{"formula": "rhombohedral Al4C3(11-20)", "case": "thickness t = 8.3 Å", "xc": "r²SCAN", "VBM depth below vacuum [eV]": 4.86}
{"formula": "monoclinic PdNiSi2(010)", "sg": "#11", "case": "thickness t = 10.2 Å", "xc": "DFT-LDA", "WF [eV]": 5.02}
{"formula": "Ir2ZnB2", "sg": "I4/mmm", "case": "(101) surface, 11.5 Å film", "xc": "GGA-PBEsol", "WF [eV]": 4.68}
{"formula": "trigonal C2As2Te", "sg": "#164", "case": "neutral C vacancy, 35 atoms per supercell", "xc": "PBE+D3(BJ)", "density of states within about 0.4 eV of the Fermi energy [states/eV per atom]": 0.229}
{"formula": "monoclinic Te2Se", "sg": "#5", "xc": "PET-OMAD-S+D3(BJ) (machine-learned potential)", "remark": "doubtful", "ΔE_mix vs. P3121 Te and P3121 Se [meV/atom]": -28.85}
{"formula": "triclinic SiGe", "sg": "#1", "xc": "r²SCAN", "formation energy per atom [eV/atom]": 0.20}
{"formula": "Sr2VO4", "case": "(001)-cut slab, t ≈ 13 Å, outermost Sr atoms replaced with Ba", "xc": "r²SCAN", "net magnetic moment μ [μ_B/atom]": 0.14}
{"formula": "tetragonal MgO", "sg": "#136", "case": "neutral Mg vacancy, 32-atom supercell, Mg-rich conditions", "xc": "GGA-PBEsol", "energy of formation [eV]": 8.94}
{"formula": "trigonal SiSn", "sg": "#156", "xc": "r2SCAN+rVV10", "density of states within about 0.4 eV of the Fermi energy [states/eV per atom]": 0.147}
{"formula": "phenacite-type Ge3N4(0001)", "case": "thickness t = 7.7 Å", "xc": "DFT-LDA", "remark": "doubtful: it includes the strain energy of another functional's geometry", "surface energy γ [J m⁻²]": 2.37}
{"formula": "NbMo3S8", "sg": "Pmm2", "case": "Bi substituting for Mo (site 1 of 3), 1 in 6", "xc": "PET-OMat-S (machine-learned potential)", "remark": "doubtful: it includes the strain energy of another functional's geometry", "substitution energy E_sub [eV]": 5.66}
{"formula": "tetragonal NiAgCu2(100)", "sg": "#119", "case": "thickness t = 5.5 Å", "xc": "GGA-PBEsol", "density of states within about 0.2 eV of the Fermi energy [states/eV per atom]": 0.739}
{"formula": "rhombohedral WRu(11-20)", "sg": "#166", "case": "thickness t = 8.3 Å", "xc": "GGA-PBEsol", "WF [eV]": 4.34}
{"formula": "trigonal GaAl2PAs2(11-20)", "sg": "#156", "case": "thickness t = 7.9 Å", "xc": "GGA-PBEsol", "VBM depth below vacuum [eV]": 5.35}
{"formula": "monoclinic WMoO6", "sg": "#6", "case": "2D form, 1L", "xc": "rVV10", "cleaving energy [J m⁻²]": 0.45}
{"formula": "fluorite-type CoSi2(110)", "sg": "#225", "case": "thickness t = 5.6 Å", "xc": "r²SCAN", "density of states within about 0.2 eV of the Fermi energy [states/eV per atom]": 0.465}
{"formula": "triclinic Cs4H4SeS3O16", "sg": "#1", "xc": "SevenNet-0 (machine-learned potential)", "formation energy per atom [eV/atom]": -1.50}
{"formula": "theta-Al2O3(100)", "case": "thickness t = 5.8 Å", "xc": "HSE06@PBE", "computed energy band gap [eV]": 6.04, "expt.": "bulk Al2O3 (θ, C2/m): band gap = 7.4 eV"}
{"formula": "rock-salt TiN", "sg": "Fm-3m", "case": "neutral N vacancy, 32-atom cell", "xc": "GGA-PBE", "mean radial shift ⟨Δr⟩ of the defect's first neighbours (negative if inward) [Å]": 0.087, "maximum atomic displacement in the host lattice [Å]": 0.087}
{"formula": "orthorhombic Hf2ZrSnO8", "sg": "#71", "xc": "MACE-MPA-0 (machine-learned potential)", "transverse wave speed c_T in a polycrystalline solid [km s⁻¹]": 3.514, "θ_D from the mean sound velocity [K]": 498.2}
{"formula": "CoB", "sg": "Pnma", "case": "(010) surface, 4.6 Å film", "xc": "MACE-MPA-0 (machine-learned potential)", "surface energy γ [J m⁻²]": 2.66}
{"formula": "rhombohedral RuIr(10-11)", "sg": "#166", "case": "thickness t = 4.7 Å", "xc": "GGA-PBE", "density of states within about 0.2 eV of the Fermi energy [states/eV per atom]": 1.606}
{"formula": "GeSc2SeTe3", "sg": "Imm2", "xc": "GGA-PBE", "formation energy per atom [eV/atom]": -0.89}
{"formula": "PdAl2", "case": "(111)-cut slab, ~14 Å thick", "xc": "GGA-PBE", "length of lattice vector a [Å]": 4.203, "nearest-neighbor distance averaged over all atoms [Å]": 2.541, "out-of-plane distance between the outermost atoms [Å]": 11.50}
{"formula": "monoclinic Ti3GeO8", "sg": "#12", "xc": "MACE-MPA-0 (machine-learned potential)", "formation energy per atom [eV/atom]": -2.82}
{"formula": "trigonal VS2", "sg": "#164", "case": "2D form, 1L", "xc": "GGA-PBEsol", "density of states within about 0.2 eV of the Fermi energy [states/eV per atom]": 0.784}
{"formula": "tetradymite-type Sb2SeTe2", "sg": "R-3m", "case": "sheet, 3 layers", "xc": "DFT-LDA", "VBM depth below vacuum [eV]": 4.95}
{"formula": "rhombohedral ScGaBi2O6", "sg": "#146", "xc": "GGA-PBE", "average electron effective mass [m0]": 0.63}
{"formula": "orthorhombic Ta3Nb", "sg": "#65", "xc": "PET-OMAD-S (machine-learned potential)", "compression modulus [GPa]": 168}
{"formula": "triclinic Ge11Si", "sg": "#1", "case": "Al incorporated on the Ge sublattice (site 3 of 11), 1 of 22 replaced", "xc": "GFN1-xTB (tight binding)", "computed electronic gap between occupied and empty levels [eV]": 0.000}
{"formula": "tetragonal MoGeSi(110)", "sg": "#107", "case": "thickness t = 4.6 Å", "xc": "PBE+D2", "remark": "doubtful: it includes the strain energy of another functional's geometry", "surface energy γ [J m⁻²]": 2.41}
{"formula": "monoclinic BaCaCd4Sb4", "sg": "#10", "case": "Ga incorporated on the Cd sublattice (7-fold site), Ga doping level: 25%", "xc": "GGA-PBE", "density of states within about 0.4 eV of the Fermi energy [states/eV per atom]": 0.200}